* Ag substituting for Co at the Σ11 (113)[1-10] symmetric tilt grain boundary in fluorite CoSi2, 1.07 solute atoms per nm²: r2SCAN + Landauer transport (remark: this method missed its lab check on pure metals' clean boundaries; may not be converged) impurity-induced excess boundary resistance (resistance × area) 0.3 fΩ m², areal resistance 2.29 fΩ m², electron reflection coefficient R (mean) 64.7 %, areal Landauer conductance 0.2828 ×10¹⁵ S/m²
* Si at the Σ9 (221)[1-10] symmetric tilt boundary in face-centred cubic Cu, sitting substitutionally on Cu positions, solute excess counted as 1.3 solute atoms per nm²: PBEsol + Landauer transport (remark: the same calculation in r2SCAN missed its lab check on pure metals' clean boundaries; may not be converged) impurity-induced excess boundary resistance (resistance × area) 0.010 fΩ m², areal resistance 0.256 fΩ m², electron reflection coefficient R (mean) 22.6 %, areal Landauer conductance 0.8825 ×10¹⁵ S/m²
* S substituting for Ti at the (101) twin boundary in C54 TiSi2, 2.49 solute atoms nm⁻², cell setting with a shortest and c longest: PBEsol + Landauer transport (remark: the same calculation in r2SCAN missed its lab check on pure metals' clean boundaries; the solute changed the boundary's structure; may not be converged) impurity-induced excess boundary resistance (resistance × area) 0.452 fΩ m², areal resistance 1.42 fΩ m², electron reflection coefficient R (mean) 47.8 %, areal Landauer conductance 0.3360 ×10¹⁵ S/m²
* magnesium on the Al sublattice at the Σ3 (112)[1-10] symmetric tilt grain boundary in NiAl with the CsCl structure, with 2.49 solute atoms per square nanometre: LAK + Landauer transport (remark: the same calculation in r2SCAN missed its lab check on pure metals' clean boundaries; may not be converged) impurity-induced excess boundary resistance (resistance × area) 0.028 fΩ m², areal resistance 0.334 fΩ m², electron reflection coefficient R (mean) 25.9 %, areal Landauer conductance 0.7749 ×10¹⁵ S/m²
* S substituting for Ru at the Σ7 (321)[-111] symmetric tilt grain boundary in CsCl-type RuAl, 3.0 solute atoms per nm²: PBEsol + Landauer transport (remark: the same calculation in r2SCAN missed its lab check on pure metals' clean boundaries; may not be converged) impurity-induced excess boundary resistance (resistance × area) 0.57 fΩ m², areal resistance 1.64 fΩ m², electron reflection coefficient R (mean) 69.1 %, areal Landauer conductance 0.4227 ×10¹⁵ S/m²
* F at the Σ5 (310)[001] symmetric tilt grain boundary in bcc W, interstitial, 3.15 solute atoms per nm²: PBEsol+SOC + Landauer transport (remark: the same calculation in r2SCAN missed its lab check on pure metals' clean boundaries; may not be converged) impurity-induced excess boundary resistance (resistance × area) 0.28 fΩ m², areal resistance 1.52 fΩ m², electron reflection coefficient R (mean) 55.0 %, areal Landauer conductance 0.3627 ×10¹⁵ S/m²
* Ta at the symmetric Σ9 (114)[1-10] tilt GB in Mo (bcc), sitting substitutionally on Mo positions, solute excess counted as 2.37 solute atoms per nm²: r2SCAN + Landauer transport (remark: this method missed its lab check on pure metals' clean boundaries; may not be converged) impurity-induced excess boundary resistance (resistance × area) -0.046 fΩ m², areal resistance 0.845 fΩ m², electron reflection coefficient R (mean) 50.9 %, areal Landauer conductance 0.6029 ×10¹⁵ S/m²
* Ta at the Σ11 STGB (boundary plane (113), tilt axis [1-10]) in fcc Ir, sitting substitutionally on Ir positions, solute excess counted as 8.16 solute atoms per nm²: r2SCAN + Landauer transport (remark: this method missed its lab check on pure metals' clean boundaries; may not be converged) impurity-induced excess boundary resistance (resistance × area) 0.662 fΩ m², areal resistance 0.946 fΩ m², electron reflection coefficient R (mean) 65.8 %, areal Landauer conductance 0.6955 ×10¹⁵ S/m²
* S substituting for Cu at the (211) twin boundary in θ-CuAl2, 1.36 solute atoms per nm²: r2SCAN + Landauer transport (remark: this method missed its lab check on pure metals' clean boundaries; may include another fault beside the boundary; may not be converged) impurity-induced excess boundary resistance (resistance × area) 0.192 fΩ m², areal resistance 1.11 fΩ m², electron reflection coefficient R (mean) 51.3 %, areal Landauer conductance 0.4638 ×10¹⁵ S/m²
* interstitial O at the asymmetric 35.4° grain boundary (1 -4 1)/(-11 -4 5) (Σ27) in fcc Rh, site ranked 2 of 146 from the most stable by a learned potential, 1.09 solute atoms per nm²: LAK + Landauer transport (remark: the same calculation in r2SCAN missed its lab check on pure metals' clean boundaries) impurity-induced excess boundary resistance (resistance × area) 0.028 fΩ m², areal resistance 0.460 fΩ m², average electron reflection coefficient, incident from the (1 -4 1) grain 52.5 %, average electron reflection coefficient, incident from the (-11 -4 5) grain 52.0 %, areal Landauer conductance 1.135 ×10¹⁵ S/m²
* Ta on the Sc site at the Σ5 (210)[001] symmetric tilt grain boundary of L1_2 Al3Sc, with 0.89 solute atoms per square nanometre: r2SCAN + Landauer transport (remark: this method missed its lab check on pure metals' clean boundaries; may not be converged) impurity-induced excess boundary resistance (resistance × area) 0.030 fΩ m², areal resistance 1.56 fΩ m², electron reflection coefficient R (mean) 47.4 %, areal Landauer conductance 0.3031 ×10¹⁵ S/m²
* C11b MoSi2 (112)[1-10] symmetric tilt GB with Al on Si sites, with 2.44 solute atoms per square nanometre: LAK + Landauer transport (remark: the same calculation in r2SCAN missed its lab check on pure metals' clean boundaries; may not be converged; sensitive to the cell, as the crystal has few channels) impurity-induced excess boundary resistance (resistance × area) 16.4 fΩ m², areal resistance 32.8 fΩ m², electron reflection coefficient R (mean) 79.2 %, areal Landauer conductance 0.02417 ×10¹⁵ S/m²
* H at the (11-24)[1-100] symmetric tilt grain boundary in hcp Ru, interstitial, 3.1 solute atoms per nm²: LAK + Landauer transport (remark: the same calculation in r2SCAN missed its lab check on pure metals' clean boundaries; may not be converged) impurity-induced excess boundary resistance (resistance × area) -0.033 fΩ m², areal resistance 0.716 fΩ m², electron reflection coefficient R (mean) 55.9 %, areal Landauer conductance 0.7801 ×10¹⁵ S/m²
* S on the Si site at the (011) twin boundary in MnP-type NiSi, with 1.51 solute atoms per square nanometre: LAK + Landauer transport (remark: the same calculation in r2SCAN missed its lab check on pure metals' clean boundaries; may not be converged) impurity-induced excess boundary resistance (resistance × area) -0.020 fΩ m², areal resistance 1.87 fΩ m², electron reflection coefficient R (mean) 51.1 %, areal Landauer conductance 0.2735 ×10¹⁵ S/m²